## amorphous indium gallium zinc oxide with an atomic ratio of In:Ga:Zn = 3:1:2, Ga atom (with a share of the trapped electrons; neighbours O at 1.88, 1.89 and 1.94 Å; nearest metal Zn at 2.75 Å; 1.46 Å from the defect) at an O vacancy (charge 0; the missing O was bonded to 2 In, 1 Ga and 1 Zn; nearest metals Ga at 1.5 Å, In at 1.9 Å, Zn at 2.0 Å, In at 2.6 Å and Ga at 3.0 Å)
DFT (r2SCAN) results
remark: a learned potential made the glass
defect-induced increase in the s-electron population of the atom's sphere: 0.10

## pseudomorphic Ti on Ir(100), 1 monolayer
r²SCAN+rVV10 results
workfunction: 3.80 eV
nearest-neighbor distance from the first layer to substrate Ir: 2.64 Å
mean Bader charge per first-layer atom: 0.86 e
layer-resolved Hirshfeld spin moment per atom of the top layer, absolute value: 1.54 Bohr magnetons
surface d-band center vs. EF, top layer: 0.96 eV

## the reaction Ti(N(CH3)2)2(NH2)Cl* → Ti(N(CH3)2)2(NH)Cl* + H* on N/Ti-terminated TiN(100)
r²SCAN+rVV10//rev-vdW-DF2 results
remark: the same calculation in rev-vdW-DF2 missed its lab check
forward barrier Ea,fwd, referenced to the adsorbed reactant: 1.19 eV

## wurtzite AlN with Zn on 18.8% of the cation sites and compensating vacancies on 6.25% of the N sites, stress-free, one quasi-random Al39Zn9N45 cell, uniform polarization reversal through the layered hexagonal structure
DFT (PBEsol) results
remark: not checked against measurements
energy barrier to polarisation reversal, ΔEb: 153.6 meV per formula unit
energy difference between the reversed and initial states at fixed dopant positions: 18.8 meV per formula unit

## the reaction SiH3OH* → SiH3* + OH* on Ru(10-15)
harmonic transition-state theory on RPBE//rev-vdW-DF2 results
remark: it probably has a faster way to split; only an estimate, as no saddle converged; a reactant or product has no intact minimum
log10(k_rev/s⁻¹) at 300 °C, per site at unit coverages: 2.0

## InGaZnO4 with an amorphous structure, O atom (bonded to 3 In; 2.94 Å from the defect) at an O vacancy holding one H (charge +1; as H on metal; the missing O was bonded to 3 In and 1 Zn; nearest metals Zn at 1.8 Å, In at 2.1 Å, In at 2.4 Å, In at 2.5 Å and Ga at 3.6 Å)
DFT (r2SCAN) results
remark: such values missed their lab check; a learned potential made the glass
¹⁷O NMR quadrupolar coupling parameter C_Q: 5.10 MHz
ηQ: 0.71

## NiCl2 surface with (10-14) orientation, reaction Ni(hfac)* + Cl* + Hhfac(g) → Ni(hfac)2* + HCl(g) at a top Ni atom (originally bonded to 5 Cl), 1.44 nm² slab cell
RPBE//r²SCAN+rVV10 results
remark: not checked against measurements; crowded by its periodic images
reaction energy of the ligand's uptake: 1.33 eV

## antiparallel BL SnSe2 in the AbC AcB → AbC BaC sliding transition, compressive normal stress of 2 GPa across the layers, letters run bottom to top, capital letters denote anions
optB86b-vdW results
remark: the same calculation in r2SCAN+rVV10 missed its lab check; sensitive to the choice of valence shells
domain wall width w_shear (FK model): 2.17 nm

## single Ti dopant replacing a host atom 3.0 Å under the Mo(100) surface
BEEF-vdW on rescaled rev-vdW-DF2 geometries results
remark: the same calculation in rev-vdW-DF2 missed its lab check on pure metals
energy to replace one molybdenum atom with titanium using the elemental solids as reservoirs: -0.86 eV
segregation energy E_seg with respect to the same type of site at a depth of 4.6 Å (negative if this site is favoured): -0.33 eV

## gas-phase reaction BMe2(OEt) → BHMe2 + MeCHO
transition-state theory on ωB97M(2)//PBE0-D3(BJ) results
remark: not checked against measurements
log10[k∞(200 °C)/s⁻¹]: -11.4
log10[k∞(300 °C)/s⁻¹]: -7.0
log10[k∞(400 °C)/s⁻¹]: -3.9

## isolated HfO2(011) slab of 5 cation layers cleaved from the bulk polar orthorhombic Pmn21 phase, Miller indices based on a 3.4 × 5.1 × 3.8 Å unit cell, F⁻ adsorption on the positive face and F-for-O substitution on the negative face, 1 of each per 43 Å² surface cell
one-shot HSE06 on r²SCAN+rVV10 orbitals and geometries results
remark: not checked against measurements; it may have no barrier to the lower form; only metastable; the k-mesh can miss a band edge
surface ionization energy at the positive end of the polarization: 8.59 eV
VBM depth below the vacuum level of the negative polar face: 8.18 eV
EA of the positively polarized surface: 3.49 eV
EA (negative polar face): 3.07 eV
calculated electronic band gap (counting any surface states): 5.10 eV

## wet-etch step in which aqueous HF cleaves the Si-H bond of SiGe (modeled as the cluster SiH(GeH3)F-H), microsolvated by 3 extra waters, 1 mol/L etchant, associative route
B3LYP-D4/C-PCM results
remark: this method missed its lab check
ΔG at 25 °C from the lower to the upper of the two points defining the ωB97M-V barrier: 75.4 kJ/mol